MACE-MPA-0 (machine-learned potential) predicts that TiSc$_2$CaP$_4$ (P2/m, #10) has a lowest optical phonon frequency at Γ (imaginary shown as negative) of 106.8 1/cm.